Calculated properties

A substitutional I impurity at the Te site ($\mathrm{I_{Te}}$) in NaCl-type strontium monotelluride (1 in 16) was studied in LDA (remark: doubtful), where its net spin moment of the cell equals 0.000 μB and its largest spin moment on one atom equals 0.000 μB.
Within PBE, a substitutional Al impurity at the Ge site ($\mathrm{Al_{Ge}}$) (site 1 of 5) in Ge$_5$N$_8$Si (Pm, No. 6) (1 in 10) (remark: doubtful: the moment doesn't fit the electron count, so bands are partly filled on this k-mesh) is found to have a net spin moment of the cell of 0.703 μB and a largest spin moment on one atom of 0.157 μB.
The neutral Rb vacancy ($\mathrm{V_{Rb}}$) in rubidium gold selenide (RbAuSe) (Cmcm, No. 63) (under +1.6% of biaxial strain in the (100) plane, 24-atom cell) was studied in PBE+D3(BJ) (remark: doubtful: the moment doesn't fit the electron count, so bands are partly filled on this k-mesh), where its net spin moment of the cell equals 0.777 μB and its largest spin moment on one atom equals 0.115 μB.
Within PBE, a substitutional Ag impurity at the Ca site ($\mathrm{Ag_{Ca}}$) in calcium difluoride (Pnma, No. 62) (1 in 8) is found to have a net spin moment of the cell of 1 μB and a largest spin moment on one atom of 0.545 μB.
Within PBE, Si substituting for N in LiH2N (Fddd) (12.5% Si) is found to have a net spin moment of the cell of 1 μB and a largest spin moment on one atom of 0.245 μB.
The neutral Zn vacancy ($\mathrm{V_{Zn}}$) (next to 3 S and 1 Se) in SSeZn$_2$ (P3m1, No. 156) (under +3% of biaxial strain in the (0001) plane, 36-atom cell) was studied in PBEsol (remark: doubtful), where its net spin moment of the cell equals 0.248 μB and its largest spin moment on one atom equals 0.045 μB.
The neutral Si vacancy ($\mathrm{V_{Si}}$) in GeO$_4$Si (P2$_1$, No. 4) (24-atom cell) was studied in PBEsol, where its net spin moment of the cell equals 4 μB.
A substitutional Ga impurity at the Sn site ($\mathrm{Ga_{Sn}}$) in herzenbergite (stannous sulfide) (12.5% Ga) was studied in rev-vdW-DF2 (remark: doubtful), where its net spin moment of the cell equals 0.334 μB and its largest spin moment on one atom equals 0.091 μB.
Within PBEsol, a substitutional Zn impurity at the Ga site ($\mathrm{Zn_{Ga}}$) in wurtzite gallium mononitride (P6$_3$mc, No. 186) (1 in 18) (remark: doubtful) is found to have a net spin moment of the cell of 0.306 μB and a largest spin moment on one atom of 0.035 μB.
Within LDA, the neutral Al vacancy ($\mathrm{V_{Al}}$) in indium aluminum oxide (InAlO$_3$) (P6$_3$/mmc, No. 194) (30-atom cell) is found to have a net spin moment of the cell of 3 μB and a largest spin moment on one atom of 0.547 μB.
Within PBEsol, the neutral Ge vacancy ($\mathrm{V_{Ge}}$) (site 2 of 2) in Ge$_2$N$_8$SiSn$_3$ (Pm, No. 6) (28-atom cell) is found to have a net spin moment of the cell of 4.001 μB.
The neutral La vacancy ($\mathrm{V_{La}}$) in rhombohedral perovskite AlLaO$_3$ (40-atom cell) was studied in LDA (remark: doubtful: the moment doesn't fit the electron count, so bands are partly filled on this k-mesh), where its net spin moment of the cell equals 1.586 μB and its largest spin moment on one atom equals 0.094 μB.
Within r²SCAN+rVV10, C substituting for N (next to 3 In and 3 Y) in Y2ScInN4 (R3m) (25% C) (remark: doubtful) is found to have a net spin moment of the cell of 0.937 μB and a largest spin moment on one atom of 0.419 μB.
A N substitutional on O (NO) (next to 1 I) in rhombohedral Rb$_{2}$O$_{6}$IBr (R3m) (4.17% N doping) was studied in PBEsol, where its net spin moment of the cell equals 1 μB and its largest spin moment on one atom equals 0.587 μB.
The neutral As vacancy ($\mathrm{V_{As}}$) in zinc blende indium monoarsenide (32-atom cell) was studied in PBEsol (remark: doubtful), where its net spin moment of the cell equals 0.270 μB and its largest spin moment on one atom equals 0.015 μB.
A neutral Li interstitial in HfTi2VO8 (P2/m) (24-atom cell) was studied in PBEsol, where its net spin moment of the cell equals 3 μB and its largest spin moment on one atom equals 1.351 μB.
A substitutional Hg impurity at the Al site ($\mathrm{Hg_{Al}}$) in gallium aluminum oxide (GaAlO$_3$) (R32, No. 155) (1 in 8) was studied in PBEsol, where its net spin moment of the cell equals 1 μB and its largest spin moment on one atom equals 0.180 μB.
Se substituting for Br in a sheet of Hf2N2IBr (1 in 4) was studied in revPBE (remark: doubtful: the moment doesn't fit the electron count, so bands are partly filled on this k-mesh), where its net spin moment of the cell equals 0.556 μB and its largest spin moment on one atom equals 0.109 μB.
A substitutional I impurity at the Te site ($\mathrm{I_{Te}}$) in antifluorite dipotassium telluride (1 in 8) was studied in PBE (remark: doubtful), where its net spin moment of the cell equals 0.247 μB and its largest spin moment on one atom equals 0.003 μB.
Within optB88-vdW, the neutral O vacancy ($\mathrm{V_{O}}$) (14-fold site) in Ge$_2$In$_6$O$_9$Pt (Fm-3m, No. 225) (36-atom cell) (remark: doubtful) is found to have a net spin moment of the cell of 0.109 μB and a largest spin moment on one atom of 0.008 μB.
Within PBE, a substitutional Zr impurity at the Ti site ($\mathrm{Zr_{Ti}}$) in CNTiW (P3m1, No. 156) (25% Zr) (remark: doubtful) is found to have a net spin moment of the cell of 2.592 μB.
The neutral Sc vacancy ($\mathrm{V_{Sc}}$) (site 1 of 3) in scandium indium nitride (Sc$_6$InN$_7$) (R-3m, No. 166) (42-atom cell) was studied in PBEsol (remark: doubtful: the moment doesn't fit the electron count, so bands are partly filled on this k-mesh), where its net spin moment of the cell equals 1.13 μB and its largest spin moment on one atom equals 0.113 μB.
Within PBE, Cl substituting for Se in SnSiS2Se2 (C2) (10% Cl) is found to have a net spin moment of the cell of 1 μB and a largest spin moment on one atom of 0.321 μB.
Within PBE, a substitutional N impurity at the O site ($\mathrm{N_{O}}$) (next to 2 Ge and 1 Sn) in GeO$_4$Sn (Cmmm, No. 65) (1 in 16) is found to have a net spin moment of the cell of 1 μB and a largest spin moment on one atom of 0.796 μB.